DFT results

Crystal & Case & Functional & Remark & Result \\
\hline
wurtzite GaN co-doped with Ca (16.7% of cation sites) and Zr (16.7% of cation sites) & (0001) film, ε$_{xx}$ = ε$_{yy}$ = -2%, single SQS cell (Ga$_{32}$Ca$_8$Zr$_8$N$_{48}$), single ferroelectric domain & r2SCAN+rVV10 & this method missed its lab check & clamped-film piezoelectric coefficient d$_{33}$,f along the film normal 3.60 pm/V \\
the reaction Ni(acac)2(g) + 16 H2O(g) → Ni(s) + 10 CO2(g) + 23 H2(g) & acac: acetylacetonate & ωB97M-V with measured sublimation enthalpies & this method missed its lab check & change in enthalpy on reaction, ΔH, at 298 K 7.48 eV \\
C_i point defect near the interface of a-HfO$_2$ on a-InGaZn$_4$O$_7$ & 1.7 Å past interface 2 into the amorphous InGaZn$_4$O$_7$, for q = +4 bound to 3 O, for q = +2 bound to 2 O + 1 Zn & HSE06 hybrid DFT & one site in one model; one charge is only metastable; not converged with the cell's size; this method missed its lab check; includes rebonding & mass-weighted displacement ΔQ between charge states +4 and +2 19.8 amu^½ Å \\
aniline adsorbed on bare α-Al2O3(1-102) & adsorbed as the whole molecule, 0.82 per square nanometre & r2SCAN+rVV10 & - & shortest N(adsorbate)-Al(surface) bond length 2.06 Å; shortest hydrogen bond donated by the adsorbate's N-H group, H···O distance 1.95 Å; largest change in C-N bond length on adsorption 0.047 Å; largest change in N-H bond length on adsorption 0.026 Å \\
zircon-type hafnium orthosilicate & Cu atom occupying a Hf lattice site (Cu$_{\mathrm{Hf}}$), total spin moment of 1 μB in the -2 charge state and 0 μB in the -3 charge state & HSE06 hybrid DFT & such values missed their lab check & relaxation energy in charge state -2, from the equilibrium geometry of charge state -3 1.02 eV; dimensionless Huang–Rhys coupling constant S for the defect relaxing in charge state -2 from its charge -3 geometry 23; accepting-mode phonon energy ħΩ for charge state -2, along the -2/-3 configuration coordinate 37 meV; relaxation energy in charge state -3, from the equilibrium geometry of charge state -2 0.99 eV; dimensionless Huang–Rhys coupling constant S for the defect relaxing in charge state -3 from its charge -2 geometry 23; accepting-mode phonon energy ħΩ for charge state -3, along the -2/-3 configuration coordinate 35 meV \\
aluminum trifluoride & PKA on the F sublattice, α-AlF$_3$, CN 2 (Al), 176-atom box at 0 K, [0.76 0.24 -1 0.91] recoil 28° from the nearest neighbour bond, impact parameter 0.7 Å on the F atom 5.0 Å away along the path & r2SCAN molecular dynamics & - & peak kinetic energy of any non-PKA atom (11.9 eV recoil) 3.2 eV; peak kinetic energy of any non-PKA atom (14.3 eV recoil) 3.9 eV; peak kinetic energy of any non-PKA atom (17.2 eV recoil) 4.5 eV; peak kinetic energy of any non-PKA atom (20.6 eV recoil) 5.4 eV; peak kinetic energy of any non-PKA atom (24.8 eV recoil) 6.4 eV; peak kinetic energy of any non-PKA atom (29.7 eV recoil) 7.4 eV \\
polar orthorhombic (Pca21) Hf$_{0.5}$Zr$_{0.5}$O$_2$ with Sc on 9.38% of the cation sites and P on 9.38% of the cation sites & fully relaxed, single Hf$_{13}$Zr$_{13}$Sc$_3$P$_3$O$_{64}$ SQS & HSE06 hybrid DFT & not checked against measurements & Hill-averaged bulk modulus 171 GPa; VRH shear modulus 69 GPa \\
YF$_3$(010) with a single extra YF$_3$ formula unit & reaction YCl2* + F* + SiCl4(g) → YCl3* + SiFCl3(g) at the added Y atom (originally bonded to 6 F), surface unit cell of 1.66 nm² & r2SCAN+rVV10 & not checked against measurements; a state may be metastable & reaction energy for uptake of the ligand -0.28 eV \\
bilayer of GaSe-type In2SeTe (Se-In-In-Te from the bottom) in AbbA BccB stacking & anion positions in capital letters, lowest atomic plane first & optB86b-vdW & not checked against measurements & calculated E$_g$ 0.78 eV \\
zinc-blende gallium(III) arsenide & complex formed by As on the Ga site and a Zn atom occupying a Ga lattice site (As$_{\mathrm{Ga}}$–Zn$_{\mathrm{Ga}}$), charge +1, atom: Ga with 4 As at 2.44 to 2.50 Å, 4.1 Å from the defect & r2SCAN meta-GGA & - & ground-state partial charge on gallium from Bader analysis 0.66 e; shift in the QTAIM atomic charge of Ga from its value in the defect-free crystal -0.01 e \\
gas-phase adduct of WCl$_5$ with PH$_3$ preceding protonolysis to W(PH$_2$)Cl$_4$ and HCl & total electron spin 1/2 & ωB97M-V//ωB97X-D3(BJ) & not checked against measurements; strong spin-orbit coupling is left out & relative enthalpy ΔH at 298 K (isolated reactants taken as zero) -67.3 kJ/mol \\
Si-Si bond cleavage by aqueous HF in the Si(OH)$_3$-Si(SiH$_3$)$_2$GeH$_3$ cluster model of SiGe & with 3 extra explicit water molecules and 1 M etchant, via an associative route & LC-ωPBE-D3(BJ)/SMD//B3LYP-D4 & this method missed its lab check; the change with temperature is unreliable & log₁₀(k$_{TST}$/s⁻¹) per bond (80 °C, [etchant] = 1 M) 1.0 \\